Computed values

## GaF3(01-12) at its fivefold site, reaction Ga(OCH3)* + F* + CH3OH(g) → Ga(OCH3)2* + HF(g) at a top Ga atom (originally bonded to 5 F), cell area 2.01 nm²
ωB97M-V//r2SCAN+rVV10 results
remark: not checked against measurements; a state may be metastable
reaction energy for uptake of the ligand: 0.19 eV

## bare wurtzite ZnO(10-10), reaction Zn* + CH3COOH(g) → Zn(CH3COO)* + H* (on O) at a top Zn atom (originally bonded to 3 O), 1.34 nm² cell
ωB97M-V//r2SCAN+rVV10 results
remark: not checked against measurements
reaction energy for uptake of the ligand: -2.41 eV